Computed values

crystal & symmetry & case & functional & remark & Seebeck coefficient at room temperature and a carrier concentration of 1e+18 cm⁻³ [μV/K] & Seebeck coefficient at room temperature and a carrier concentration of 1e+19 cm⁻³ [μV/K] & Seebeck coefficient at room temperature and a carrier concentration of 1e+20 cm⁻³ [μV/K] & Seebeck coefficient at room temperature and a carrier concentration of 1e+21 cm⁻³ [μV/K] \\
\hline
monoclinic KCu3Se2 & No. 12 & positive charge carriers (holes) & r²SCAN + SOC & The undoped crystal's own electrons and holes change the coefficient by 10 μV/K or more up to 10¹⁹ per cm³ at 600 K and up to 10²⁰ at 900 K, and the second set's often at heavier doping and lower temperature too. Those values, of which some even have their sign reversed, hang on the gap, and on giving electrons and holes the same relaxation time. r2SCAN usually makes a gap too narrow. HSE06 gives these bands a gap of 1.02 eV & 583 & 386 & 192 & 64 \\